Simulation summary

A C atom (in a molecule with no bond to the surface; bonded to 2 H, O and C) of intact adsorbed EtOH on α-cristobalite SiO2 (101) with a trimethylsiloxy grafting density of 2.4 nm⁻² and a surface OH density of 2.4 nm⁻² (at a coverage of 0.61/nm²) was studied in PBEsol ΔSCF on r2SCAN+rVV10 geometries (remark: its lab check passed, but had no case like this; one of several forms of this termination), where its core-level C 1s binding energy (from the vacuum level of the adsorbate-free surface, calibrated to one measured line) equals 291.19 eV.